Computed values

clean Ru(0001) surface versus an a-SiO2 surface with 4.1 OH groups per nm², initial uptake of (ethylcyclopentadienyl)(pyrrolyl)ruthenium after the inhibitor acetylacetone (enol) (100 Pa; a layer with a one-molecule gap in each cell wherever it stays), precursor gas at 10 Pa by transition-state theory on optB88-vdW//r2SCAN+rVV10 (no better than guessing on published processes) (remark: r2SCAN+rVV10 missed its lab check on sticking probabilities; first steps on ideal surfaces, not a film's selectivity; one patch of a glass that a learned potential made; the slab has a lower form; this approach missed its lab check on selectivity; uptake on Ru(0001) is rough; uptake on SiO2 is rough) → log10 of the ratio of the uptake rate on Ru(0001) to that on SiO2 at 150 °C 0.0